ScZrN$_{2}$ (#123), antimony at the scandium position (Sb$_{\mathrm{Sc}}$), on 1 of 8 sublattice sites by DFT-HSE06 => energy of substitution 7.86 eV
Y$_{4}$PdS$_{2}$ (#63), neutral missing palladium atom (v$_{\mathrm{Pd}}$), cell size N$_{atoms}$ = 28 by DFT-r2SCAN => average outward relaxation of the first-neighbor shell around the defect -0.001 angstrom, maximum displacement of a host atom from its unrelaxed position 0.126 angstrom
YScAl$_{4}$ (#216) by AM05 => D(E) averaged from about 0.4 eV below to about 0.4 eV above E$_{F}$ 0.565 states/eV per atom
Mg$_{2}$SSe (#59), (010)-oriented surface, t$_{film}$ = 21.3 Å by DFT (LDA) (remark: doubtful: it includes the strain energy of another functional's geometry) => surface energy γ 0.59 J m⁻²
Y$_{6}$As$_{5}$Bi (#12), (010)-oriented surface, t$_{film}$ = 12.4 Å by DFT-r2SCAN => mean nearest-neighbour distance 2.851 angstrom, separation of the film's two opposite outermost atomic planes 10.53 angstrom, minimum interatomic distance 2.792 angstrom
ZrTi$_{4}$Pt (#65) by EAM (force field) (remark: doubtful: it relaxed to a cell whose proportions differ from the given one's by over 8%) => cell volume per atom 18.3 Å³ per atom
SnGe$_{3}$ (#8), phosphorus at the germanium position (P$_{\mathrm{Ge}}$) (site 4 of 12), on 1 of 36 sublattice sites by DFT-r2SCAN => cell parameter a 7.254 angstrom, b-axis length 4.190 angstrom, c-axis length 27.38 angstrom, average distance from the impurity site to the 4 nearest atoms 2.467 angstrom, volume change per atom 0.099 %
Zn$_{3}$Hg$_{3}$Se$_{4}$Te$_{2}$ (#8) by DFT-HSE06 (remark: doubtful: it includes the strain energy of another functional's geometry) => mixing enthalpy with respect to P31m Hg$_{3}$Se$_{2}$Te and P31m Zn$_{3}$Se$_{2}$Te 18.06 meV atom⁻¹
Ba$_{4}$SrSn$_{3}$O$_{12}$ (#229), neutral missing tin atom (v$_{\mathrm{Sn}}$), 40-atom supercell, elemental reference states by vdW-DF-C09 (remark: doubtful: it includes the strain energy of another functional's geometry) => formation energy 11.29 eV
La$_{3}$AuGa$_{3}$Ge$_{2}$ (#157), mercury at the gold position (Hg$_{\mathrm{Au}}$), on 1 of 6 sublattice sites by DFT-PBEsol => energy of substitution 0.84 eV
TiRhCoIn (I-4m2), Ni substituting for Co, 1 in 8 by DFT-PBEsol => cell parameter a 4.349 angstrom, c-axis length 6.137 angstrom, average distance from the impurity site to the 8 nearest atoms 2.663 angstrom, volume change per atom 0.071 %
KNaPdS$_{2}$ (#36), (010)-oriented surface, t$_{film}$ = 5.5 Å by DFT-HSE06 => mean nearest-neighbour distance 2.610 angstrom, separation of the film's two opposite outermost atomic planes 5.244 angstrom, minimum interatomic distance 2.362 angstrom
Hf$_{2}$ZnC (#166), neutral missing hafnium atom (v$_{\mathrm{Hf}}$), 28-atom supercell, elemental reference states by r2SCAN+SOC (remark: doubtful: it includes the strain energy of another functional's geometry) => formation energy 4.97 eV
Ta$_{3}$W$_{2}$N$_{5}$ (#187), neutral missing nitrogen atom (v$_{\mathrm{N}}$) (site 3 of 3), 40-atom supercell, elemental reference states by DFT-r2SCAN => formation energy 3.97 eV
Pd5CuAs (P4/mmm), neutral Cu-on-Pd antisite (12-fold site), 28-atom cell, from the pure elements by PET-OMat-S (machine-learned potential) => formation energy 0.08 eV
ZrS$_{2}$Br$_{2}$, chlorine at the bromine position (Cl$_{\mathrm{Br}}$) in a sheet, 25% Cl-doped by DFT-PBEsol (remark: doubtful: the result may have an error that comes from the set-up or the analysis) => IP 6.16 eV